DFT results

## chalcopyrite GaAlAs$_2$, (102) face
DFT (r2SCAN) results
surface formation energy: 0.79 J/m2

## Mg13Cd4Al12 (space group I-43m), (411) surface
DFT (PBEsol) results
surface formation energy: 0.81 J/m2

## ZnGa2Cl4 (space group P21/c), (10-1) surface
r²SCAN+rVV10 results
remark: perhaps lowered by a distortion
surface formation energy: 0.19 J/m2

## double perovskite Ba$_2$CaMoO$_6$, (111) face
DFT (r2SCAN) results
surface formation energy: 1.15 J/m2

## CsScZr$_2$SbTe (space group P4mm), (001) face
DFT (r2SCAN) results
surface formation energy: 0.27 J/m2

## RhPdBi2 (space group P-3m1), (11-22) surface
r²SCAN+rVV10 results
surface formation energy: 1.07 J/m2

## NiIn8Se6 (space group Pnnm), (130) surface, no spin
r²SCAN+rVV10 results
surface formation energy: 0.53 J/m2

## LiBi$_4$S$_7$ (space group C2/m), (100) face
r²SCAN+rVV10 results
surface formation energy: 0.32 J/m2

## Sr$_8$ON$_4$ (space group F-43m), (100) face
r²SCAN+rVV10 results
surface formation energy: 0.56 J/m2

## Be$_4$P$_2$BrCl (space group I-42m), (112) face
r²SCAN+rVV10 results
surface formation energy: 0.67 J/m2

## Th$_3$ReC$_4$ (space group Pmmm), (001) face
r²SCAN+rVV10 results
surface formation energy: 1.42 J/m2

## Y3Ru2In (space group Cmcm), (132) surface
r²SCAN+rVV10 results
surface formation energy: 1.42 J/m2